With PBEsol ΔSCF on r2SCAN geometries, we obtain for the B-O pair (B_C–O_C) in 4H-carborundum in #186 (4H polytype, charge -1, on the C site with 4 Si at 1.89 Å, atom: B with 4 Si at 1.92 to 1.99 Å, part of the defect) (remark: such values missed their lab check, which had only other elements) a B 1s core-level shift with respect to B_Si in the -1 charge state of -3.27 eV.